Calculated properties

With DFT-HSE06, we obtain for the Ru interstitial (Ru_i) in sapphire (alumina) (charge +1, spin 1/2, about Ci symmetry, nucleus: Al with 6 O at 1.84 to 2.05 Å, 2.84 Å from the atom with the most spin, mean of 2 alike) (remark: the isotropic part lacks core polarization) a ²⁷Al isotropic hyperfine coupling constant of -3.16 MHz and a ²⁷Al anisotropic hyperfine constant b (A∥ = a + 2b) of 0.70 MHz.
With DFT-r2SCAN, we obtain for a Ga atom (bonded to 6 O; 3.34 Å from the defect) at interstitial H (charge -1; as H on metal; nearest metals Ga at 1.6 Å, Ga at 2.1 Å, In at 3.1 Å, Ga at 3.3 Å and Ga at 3.4 Å) in amorphous phase of In-Ga-Zn-O with 1:4:1 cation stoichiometry (remark: not checked against measurements; a learned potential made the glass; usually not the lowest form at this charge; includes a lasting rearrangement of the glass; without the cell's charged background, about 0.2 eV higher per unit of positive charge; with the core hole its sign may differ) a Ga 1s binding energy shift in the initial-state approximation, relative to the Ga mean in the pristine film of -0.53 eV and a ΔE_B(Ga 1s, initial state) with respect to the same site in the defect-free cell of 0.01 eV.
Calculations on a Ga atom (bonded to 5 O at 1.84 to 2.10 Å) in amorphous-phase Ga2O3 (no defects, quench #6) with HSE06 on r²SCAN geometries (remark: such values missed their lab check; a learned potential made the glass; the sign means little, as η is near 1) yield a ⁷¹Ga quadrupole coupling constant (C_Q) of -15.7 MHz.
Calculations on aqueous-phase rupture of the Si–Ge linkage in SiH(GeH3)2-GeH3, a cluster mimicking SiGe, by OH⁻ in the presence of N(CH3)4⁺ (extra explicit H2O: 3, etchant: 1 mol/L, preassociated, mechanism: associative) with ωB97M-V/C-PCM//B3LYP-D4 (remark: this method missed its lab check) yield a Gibbs free energy of association of the separated reactants into the reactant complex at 25 °C of 42.8 kJ/mol, a Gibbs free energy of the first transition state (Si-O bond formation) relative to the separated reactants at 25 °C of 38.3 kJ/mol, a free-energy difference at 25 °C (first intermediate, an adduct, minus separated reactants) of 9.0 kJ/mol, a ΔG of the second intermediate vs. separated reactants (bond broken, new group bound to the center, 25 °C) of 6.0 kJ/mol, a Gibbs free energy of TS3 (H transfer) relative to the separated reactants at 25 °C of 14.2 kJ/mol and a product-complex free energy at 25 °C, referenced to the free reactants of -53.8 kJ/mol.
With DFT-r2SCAN, we obtain for interstitial Zn (Zn_i) diffusion in cobalt disilicide (CoSi2) in Fm-3m a Bader charge on Zn at the saddle point of 0.30 e, a local magnetic moment on Zn in the transition state of 0 μ_B, a relaxation volume ΔV_rel at the transition state of 18.3 Å3, a minimum Zn-Co distance at the transition state of 2.37 Å and a minimum Zn-Si distance at the transition state of 2.42 Å.
With DFT-r2SCAN, we obtain for Cu_Si at the coincidence interface of tetragonal WSi2(110) with 3C-SiC(111) terminated by Si (most compressed Si site substituted (one solute per 0.71 nm²), 4:9 commensurate cells, misorientation 0.2°, SiC strains -1.7% and -2.5%) (remark: not checked against measurements; an idealized interface, with no sites tried inside the SiC) a solute binding energy relative to a substitutional site in bulk WSi2, negative if bound of 1.17 eV.
With RPBE, we obtain for diffusion of the pair of substitutional Si and a vacancy on Al sites along the coincidence interface of Al3Sc(111) with Ti-terminated TiN(111) (near-coincidence 1:4 cell, rotated through 0°, TiN layer under -3.4% and -3.4% in-plane strain) (remark: the same calculation in r2SCAN missed its lab check; an idealized interface) a barrier height for diffusive migration along [10-1] of 1.29 eV, a barrier height for diffusive migration along [-12-1] of 1.29 eV, a minimum migration barrier over directions, relative to the bulk value of 0.30 eV and a migration barrier in the easiest direction minus the bulk's, plus the segregation energy of 0.07 eV.
Calculations on the reaction SiH3* + H* → SiH4(g) (recombinative desorption) at two neighbouring top atoms (Ga-SiH3 and Ga-H) on H-precovered GaN(0001), reaction site excepted (3/4 ML H, 1.05 nm² supercell) with r²SCAN+rVV10 (remark: this method missed its lab check on barriers; a higher saddle may lie on the way; the saddle covers only a later part of the step; the surface rearranged as it relaxed) yield a forward activation energy of 2.33 eV and an overall energy barrier including desorption (largest rise from any state to a later one) of 2.57 eV.
With r²SCAN on r²SCAN+rVV10 geometries, we obtain for an O atom (in C5HF6O2; bonded to C, and to 2 Zn of the surface) of reacted hexafluoroacetylacetone (enol) (split into C5HF6O2 (on Zn) and H (on O)) on fluorinated wurtzite ZnO(10-10), with 11.9 F per nm² (coverage 0.75 per nm²) (remark: the surface is metastable, as it has a lower form; other products may be lower) a Q_Bader of O (ground state) of -1.22 e, a q_Bader(O) with the core hole (hole charge included) of -0.75 e and an adsorbate Bader electron gain in the core-hole state (overstates charge transfer) of 0.21.
Calculations on the dissociation of adsorbed AlCl3 into adsorbed AlCl2 and Cl on the F-covered, Al-terminated RuAl(100) surface (13.0 F nm⁻²) (A = 1.07 nm²) with rev-vdW-DF2 (remark: this method missed its lab check on clean surfaces' barriers; the barrier may be too high, as the path starts above the reactants' lowest state; the saddle has no imaginary mode on a rigid slab; the surface itself rearranges; the layer rearranges into a higher form than its reference, and a lower one may exist; any barrier to entering the layer is left out) yield a transition-state energy relative to the gas-phase reactant of -1.11 eV.
With ωB97M-V/SMD//B3LYP-D4 with no outer waters, we obtain for the reaction of [Zr(C5H7O2)(OH)(H2O)4]²⁺ with C5H8O2 in water to give [Zr(C5H7O2)2(H2O)4]²⁺ and H2O (ligand, in any protonation state: acetylacetonate) (remark: not checked against measurements, and ωB97M-V/SMD's mean absolute error on binding constants is 9.3 log units) a logarithmic equilibrium constant log K at 25 °C of 5.6 and a standard Gibbs free energy change for the reaction at 25 °C of -31.9 kJ/mol.
With PBEsol (partly with r²SCAN force constants) + T-matrix and Boltzmann transport, we obtain for the Au interstitial (Au_i) in wurtzite aluminum nitride in P6_3mc (direction-averaged, defect charge +1, carrier-phonon scattering not included) (remark: the same calculation in r2SCAN missed its lab check on dopants that give free carriers; the defect's scattering is probably a little low; rough, as an atom is too loosely held to be harmonic) a 300 K lattice thermal conductivity at a defect density of 1E17 cm-3 of 307 W/m-K, a 300 K lattice thermal conductivity at a defect density of 1E18 cm-3 of 287 W/m-K, a κ_L at 300 K with 1 × 10¹⁹ defects/cm³ of 209 W/m-K and a phonon thermal conductivity at 300 K and a defect density of 1 × 10²⁰ cm⁻³ of 75.1 W/m-K.